Simulation summary

r2SCAN run on Pd3Ge2 in Cmcm finished: elastic shear modulus = 48 GPa, Young's modulus E = 129 GPa